Compound & Theory & Remark & a-axis electron mean free path at 295 K, ρλ/ρ$_{ph}$ [nm] & c-axis electron mean free path at 295 K, ρλ/ρ$_{ph}$ [nm] & Electron mean free path along [100], weighted by contribution to the current, at 295 K [nm] & Current-weighted electron MFP along c at 295 K [nm] \\
\hline
hexagonal WC & PBEsol + Boltzmann transport & the same calculation in r2SCAN missed its lab check & 21.9 & 25.4 & 24.7 & 27.8 \\